First-principles data

Compound	Space group	System	Theory	Real part of the refractive index at 546 nm (provided the direct gap exceeds the photon energy)	Optical birefringence at λ = 546 nm (provided ħω is below the direct bandgap)
sodium titanium oxide Na2Ti3O7	P2_1/m	gap: own, wavelength: 546, thickness: 500	r2SCAN with independent particles and r2SCANh's gap, at 546 nm	2.12	0.076